Simulation summary

formula, space group, theory, ΔHf [eV per atom]
Ta4SrBaO12, #10, DFT (PBEsol), -3.1